At the GFN1-xTB (tight binding) level, Al1 Ga3 N4 (P3m1) (+1% (0001) biaxial strain) shows a strain energy per atom of 1.675 meV/atom and a mean in-plane stress σ_∥ (positive = tensile) of 2.045 GPa.
According to CHGNet 0.3.0 (machine-learned potential), Co1 Ni1 Si4 (R-3m) (+1% (10-10) biaxial strain) has a strain energy per atom of 0.825 meV/atom and a mean in-plane stress σ_∥ (positive = tensile) of 0.980 GPa.
At the PBEsol level, Ag2 As1 F1 O3 (C2/c) (uniaxially strained by -3% along [100]) shows a strain energy per atom of 1.188 meV/atom and an axial stress under uniaxial loading (tensile positive) of -0.751 GPa.
According to PET-MAD-S 1.6 (machine-learned potential), Au1 Ga1 Te2 (P3m1) (+1% (0001) biaxial strain) has a strain energy per atom of 1.965 meV/atom and a mean in-plane stress σ_∥ (positive = tensile) of 1.017 GPa.
At the PBE level, wurtzite GaN (P63mc) (+1.5% biaxial strain in the (0001) plane) shows a strain energy per atom of 6.227 meV/atom and a mean in-plane stress σ_∥ (positive = tensile) of 5.630 GPa.
According to PBEsol, Mg3Zn2O5 (R-3m) (-3% uniaxial strain along [0001]) has a strain energy per atom of 7.577 meV/atom and an axial stress under uniaxial loading (tensile positive) of -8.423 GPa.
According to EAM (force field), A15 Ta3Au (Pm-3n) (+1.5% (001) biaxial strain) has a strain energy per atom of 8.028 meV/atom and a mean in-plane stress σ_∥ (positive = tensile) of 4.466 GPa.
At the PBE level, an isolated sheet of Se4 Ti1 Zr1 (under an in-plane biaxial strain of -1.6%) shows a strain energy per atom of 4.856 meV/atom and a mean in-plane stress (σ_xx + σ_yy)/2 (negative in compression) of -1.312 N/m.
According to EAM (force field), Mo6CoAg (Pm-3) (+1.6% biaxial strain in the (001) plane, other dimensions held) has a strain energy per atom of 13.96 meV/atom and a mean in-plane stress σ_∥ (positive = tensile) of 8.598 GPa.
According to MACE-MPA-0 (machine-learned potential), GaAlO3 (R32) (-1% biaxial strain in the (0001) plane) has a strain energy per atom of 2.934 meV/atom and a mean in-plane stress σ_∥ (positive = tensile) of -5.099 GPa.
According to r2SCAN, C6 Hf5 Nb1 (C2/m) (-1% (001) biaxial strain) (remark: doubtful) has a strain energy per atom of 4.750 meV/atom.
According to PBEsol+D3, rock-salt AgCl (Fm-3m) (-1.5% uniaxial strain along [110]) has a strain energy per atom of 0.328 meV/atom and an axial stress under uniaxial loading (tensile positive) of -0.329 GPa.